| formula | symmetry | functional | formation enthalpy [eV per atom] |
|---|---|---|---|
| Sn2Mo | I4/mcm, tetragonal | r²SCAN | 0.07 |
| BaHfSeS2 | P4/mmm | r²SCAN+rVV10 | -2.04 |
| PdMgSr | P4/nmm, tetragonal | r²SCAN | -0.53 |
| InScMgTe3 | Cmcm, orthorhombic | r²SCAN+rVV10 | -0.94 |
| IrPtSe4 | P2/m, monoclinic | r²SCAN+rVV10 | -0.41 |
| ZnPt2Sc3 | P-3m1, trigonal | r²SCAN | -1.03 |
| PbHg4Ce | P6/mmm, hexagonal | r²SCAN | -0.31 |
| ZnRu4Zr3 | P4/mmm, tetragonal | r²SCAN | -0.56 |
| Al3MgSc12 | P4/mmm, tetragonal | r²SCAN | -0.18 |
| UAgKS3 | Cmcm, orthorhombic | r²SCAN+rVV10 | -1.39 |
| Cs3BaAs2O8 | C2/m, monoclinic | r²SCAN | -1.92 |
| IrRbTeO6 | P312, trigonal | r²SCAN | -1.16 |